{"compound": "ruthenium monoaluminide", "space_group": "Pm-3m", "system": "vacancy-mediated Os diffusion, Ru-substitutional, in a pair with V_Ru, rich limits at Δμ_i = 0 or zero vacancy formation energy, whichever is reached first, without other compounds", "method": "PBEsol on r2SCAN geometries", "remark": "the same calculation in r2SCAN missed its lab check; diffusion in real samples may be far faster", "activation energy of diffusion with equilibrium vacancies (Ru-rich) [eV]": 4.44, "activation energy of diffusion with equilibrium vacancies (Al-rich) [eV]": 3.19}
{"compound": "titanium monosilicide", "space_group": "Pnma", "system": "vacancy-mediated Cr diffusion, on the Ti site, paired with a V_Ti, axes b < c < a, rich limits from the pure elements or spontaneous vacancy formation, competing phases ignored", "method": "DFT-r2SCAN", "remark": "this method missed its lab check; diffusion in real samples may be far faster", "activation energy of diffusion with equilibrium vacancies (Ti-rich) [eV]": 6.35, "activation energy of diffusion with equilibrium vacancies (Si-rich) [eV]": 4.74}
{"compound": "Al3 Ni2", "space_group": "P-3m1", "system": "vacancy-mediated Si diffusion, Al-substitutional, in a pair with V_Al, rich limits at Δμ_i = 0 or zero vacancy formation energy, whichever is reached first, without other compounds", "method": "RPBE on r2SCAN geometries", "remark": "the same calculation in r2SCAN missed its lab check; diffusion in real samples may be far faster", "activation energy of diffusion with equilibrium vacancies (Ni-rich) [eV]": 2.68, "activation energy of diffusion with equilibrium vacancies (Al-rich) [eV]": 3.67}
{"compound": "zirconium(IV) carbide", "space_group": "Fm-3m", "system": "vacancy-mediated Ta diffusion, Zr-substitutional, in a pair with V_Zr, rich limits at Δμ_i = 0 or zero vacancy formation energy, whichever is reached first, without other compounds", "method": "optB86b-vdW on r2SCAN geometries", "remark": "the same calculation in r2SCAN missed its lab check; a lower path may be missing; diffusion in real samples may be far faster", "activation energy of diffusion with equilibrium vacancies (Zr-rich) [eV]": 12.95, "activation energy of diffusion with equilibrium vacancies (C-rich) [eV]": 11.76}